When a single O vacancy in the near-interface region of an amorphous SiO2/(-201)-oriented β-Ga2O3 structure (6.1 Å into the β-Ga2O3 from interface 1, total charge +1, reaction: H in the O vacancy → the vacancy + H on a nearby anion) is calculated with r2SCAN + transition-state theory with a kT/h prefactor (remark: one path at one site in one model; not checked against measurements), the log10(k_forward [s⁻¹]), ZPE included, at 125 °C is -8.2, the log10(k_forward [s⁻¹]), ZPE included, at 400 °C is 0.6, the log10 k_−1 (k_−1 in s⁻¹, reverse step, ZPE-corrected) at 125 °C is 3.3 and the log10 k_−1 (k_−1 in s⁻¹, reverse step, ZPE-corrected) at 400 °C is 7.5.